crystal, symmetry, system, method, result
monoclinic Ni2PtSi6 (010), C2/c, sites: 2, the study of adsorption in the RPA (on RPBE's orbitals and structures), energy of on-top H relative to its most favourable other adsorption site in the random phase approximation 0.14 eV
orthorhombic Ca2MgPd2 (112), Immm, sites: 2, the study of adsorption in the RPA (on RPBE's orbitals and structures), energy of on-top H relative to its most favourable other adsorption site in the random phase approximation -0.05 eV; RPA energy of atop CO relative to its most stable non-atop site -0.06 eV
ScTiN2, R-3m, "(10-14) surface, sites: 2", the study of adsorption in the RPA (on RPBE's orbitals and structures), energy of on-top H relative to its most favourable other adsorption site in the random phase approximation 0.20 eV